orthorhombic TiNiAs (Pnma) / PBEsol+DMFT / largest local d moment surviving at long times in the paramagnet 0.196 μ_B / largest instantaneous d-electron local moment 1.641 μ_B / mass enhancement m*/m 1.253